Within PBEsol+D3(BJ), a V_Mg (q = 0) center in trigonal MgCdZn2O4 (space group P3m1, trigonal) (32-atom cell, chemical potentials of the pure elements) (remark: doubtful: it includes the strain energy of another functional's geometry) is found to have an E_f of 8.79 eV.
Within SCAN, an In_i (q = 0) center in tetragonal InAl2AsSb2 (space group I-4m2, tetragonal) (30-atom cell, chemical potentials of the pure elements) (remark: doubtful: it includes the strain energy of another functional's geometry) is found to have an E_f of 2.66 eV.
Within PET-OMat-S (machine-learned potential), a Ga_i (q = 0) center in rhombohedral YIn2GaO6 (space group R3, rhombohedral) (40-atom cell, chemical potentials of the pure elements) is found to have an E_f of 3.32 eV.
Within PBEsol, a neutral Hf vacancy (next to 3 C and 3 N) in Hf4CN3 (space group R-3m) (32-atom cell, from the pure elements) is found to have an E_f of 5.34 eV.
A Ti_Si (q = 0) center in orthorhombic TiSiO4 (space group Cmmm, orthorhombic) (24-atom cell, chemical potentials of the pure elements) was studied in PBE (remark: doubtful: it includes the strain energy of another functional's geometry), where its E_f equals -0.85 eV.
A V_Te (q = 0) center (site 4 of 4) in monoclinic ZrMoTe4 (space group P2_1/m, monoclinic) (24-atom cell, chemical potentials of the pure elements) was studied in LDA (remark: doubtful: it includes the strain energy of another functional's geometry), where its E_f equals 2.16 eV.
Within LDA, a Si_Sn (q = 0) center (site 3 of 3) in rhombohedral SnSi3 (space group R3, rhombohedral) (silicon-rich, 24 atoms/cell) is found to have an E_f of 0.41 eV.
A V_Se (q = 0) center (site 1 of 4) in orthorhombic TaWMo2Se8 (space group Pmm2, orthorhombic) (24-atom cell, chemical potentials of the pure elements) was studied in rSCAN (remark: doubtful: it includes the strain energy of another functional's geometry), where its E_f equals 3.04 eV.